Calculated properties

crystal  symmetry  case  theory  remark  result
the reactant complex of the gas-phase oxidative addition Ru(CH2CHCHCH2)(CO)2 + Si2H6 → Ru(CH2CHCHCH2)(SiH3)2(CO)2  -  singlet  r2SCAN-D4//ωB97X-D3(BJ)  not checked against measurements  H<sub>rel</sub> (298 K, separated reactants as zero) -113.9 kJ/mol
Ag  Fm-3m  free-standing 0.44 nm thick (110) film, 3-layer slab at 300 K, current in the [001] direction  PBEsol on rescaled r2SCAN geometries  not checked against measurements  ballistic conductance per unit width at E − E<sub>F</sub> = -0.2 eV 5.03 G₀/nm; ballistic conductance per unit width at E − E<sub>F</sub> = -0.1 eV 5.15 G₀/nm; ballistic conductance per unit width at E − E<sub>F</sub> = +0.1 eV 5.37 G₀/nm; ballistic conductance per unit width at E − E<sub>F</sub> = +0.2 eV 5.47 G₀/nm
2H-MoS<sub>2</sub>  -  O<sub>S</sub>–P<sub>S</sub>, 2H polytype, at the measured lattice, charge -1, atom: Mo with 1 O at 2.06 Å, 4 S at 2.39 to 2.42 Å and 1 P at 2.44 Å, 2.1 Å from the defect  PBEsol ΔSCF on r2SCAN geometries  such values missed their lab check, which had only other elements  Mo 3d core-level binding energy shift from the defect-free crystal -0.46 eV
clean NiAl(110) slab  -  C atom (bonded to 3 H and N) of intact adsorbed HNEtMe, coverage = 1.08/nm2  r2SCAN on r2SCAN+rVV10 geometries  -  Q<sub>Bader</sub> of C (ground state) 0.31 e
the gas-phase reaction SnCl4(OH2) → SnCl4 + H2O  -  -  ωB97M(2)//PBE0-D3(BJ)  not checked against measurements  bond dissociation enthalpy, ΔH_298 25.3 kJ/mol
wurtzite-type Al<sub>0.67</sub>Sc<sub>0.33</sub>N with lanthanum substituted on 12.5% of the cation sites  -  stress-free, Al<sub>26</sub>Sc<sub>16</sub>La<sub>6</sub>N<sub>48</sub> SQS supercell, one configuration, monodomain  r2SCAN+rVV10  this method missed its lab check  piezoelectric tensor component d<sub>33</sub> 20.2 pm/V; piezoelectric tensor component d<sub>31</sub> -8.4 pm/V; piezoelectric tensor component d<sub>15</sub> -5.3 pm/V; d33,f (clamped film, along c) 10.69 pm/V
amorphous Si2N2O with 1.7 NH2, 3.4 OH and 3.4 NH per nm²  -  etch step (*NH)(*O)SiF2 + HF(g) + H2O(g) → (*O)SiF3···*NH2 + H2O(g) (HF adding across the Si-N back bond, with H2O as the proton's relay; once the site has reacted with 1 HF), at the Si that starts bonded to F at 1.58, F at 1.60, O at 1.62 and N at 1.68 Å, 1.18 nm² cell  r2SCAN+rVV10  its edge-sharing tetrahedra may be unusually reactive; one patch of a glass that a learned potential made; one site of one small amorphous model; other bonds change too; the surface is metastable, as it has a lower form  E<sub>HOMO</sub> of the reacted slab (E<sub>vac</sub> = 0, any gas product removed) -6.08 eV; bottom of the slab's unoccupied states relative to vacuum at the end of the step, with any evolved gas removed -1.62 eV; outward dipole difference per cell, μ<sub>final</sub> − μ<sub>initial</sub>, between the surfaces after and before the step, with any gaseous product desorbed -0.38 e Å
wurtzite GaN  -  Mo<sub>i</sub> center, spin magnetic moments of 2 and 1 μB in charge states +2 and +1, respectively  HSE06  -  (+1/+2) defect level above the top of the valence band 2.42 eV; (+1/+2) defect level below the bottom of the conduction band 0.79 eV